crystal; symmetry; case; theory; atomic volume [A^3/atom]
cubic TiMnCoSn; F-43m, No. 216; -1.5% biaxial strain parallel to (001); HSE06 hybrid DFT; 13